## Mn at the (21-31) twin boundary in hcp Ru, substituting for Ru 0.9 Å from the boundary plane, one solute atom per 0.93 nm²
r2SCAN results
remark: this method missed its lab check
E_seg vs. substitutional solute in bulk Ru (E_seg < 0: segregation favored): -0.38 eV